Computed values

4H-SiC in P63mc, S on C's site next to a vacancy of C, on the hexagonal site of C and the quasi-cubic site of C, net spin 0 μB at charge +2 and 1 μB at charge +1 by HSE06 (remark: such values missed their lab check) -> Franck–Condon relaxation energy in charge state +2 after a vertical transition from charge state +1 0.67 eV, Huang–Rhys factor in charge state +2, starting from the geometry of charge state +1 23, ħΩ (charge +2, +2/+1 configuration coordinate) 26 meV, Franck–Condon relaxation energy in charge state +1 after a vertical transition from charge state +2 0.77 eV, Huang–Rhys factor in charge state +1, starting from the geometry of charge state +2 22, ħΩ (charge +1, +2/+1 configuration coordinate) 32 meV
alpha-Al2O3 in R-3c, Ga on Al's site next to a vacancy of O, net spin 1 μB at charge -1 and 0 μB at charge -2 by r²SCAN (remark: a lower electronic state was found; such values missed their lab check) -> Franck–Condon relaxation energy in charge state -1 after a vertical transition from charge state -2 1.49 eV, Huang–Rhys factor in charge state -1, starting from the geometry of charge state -2 43, ħΩ (charge -1, -1/-2 configuration coordinate) 28 meV, Franck–Condon relaxation energy in charge state -2 after a vertical transition from charge state -1 1.43 eV, Huang–Rhys factor in charge state -2, starting from the geometry of charge state -1 39, ħΩ (charge -2, -1/-2 configuration coordinate) 29 meV